Simulation summary

- VCu2 (space group #71): PET-OMat-S (machine-learned potential) bulk modulus 161 GPa
- InAl2 (space group #164): WC bulk modulus 58 GPa
- Zr2NiGeSi (space group #12): PBEsol bulk modulus 161 GPa
- Pb5Sn2Se2Te5 (space group #160): SevenNet-l3i5 (machine-learned potential) bulk modulus 40 GPa
- Cr2P (dichromium phosphide) (space group #225): r2SCAN (remark: doubtful) bulk modulus 113 GPa
- Ti4C3 (space group R-3m): PBEsol bulk modulus 184 GPa
- Hg2MgSeTe2 (space group #156), on the lattice of Hg2CdSeTe2: PBEsol bulk modulus 38 GPa
- Ti6RuPd (space group #200): MACE-MPA-0 (machine-learned potential) (remark: doubtful: the cell is unstable against strain in DFT) bulk modulus 140 GPa
- La2PbZrO6 (space group #146): SevenNet-0 (machine-learned potential) bulk modulus 90 GPa
- Zn3Hg4STe6 (space group #160): PET-OMAD-S (machine-learned potential) bulk modulus 45 GPa
- BaLa2SnO6 (space group R-3): PBEsol bulk modulus 90 GPa
- Ir5Ag (space group #123), on the lattice of Ir5Cu: optPBE-vdW bulk modulus 353 GPa